First-principles data

trigonal Ga2TeSe [P3m1], ultrathin sheet, 3L
functional: PBEsol+D3(BJ)
cleavage energy: 0.52 J/m2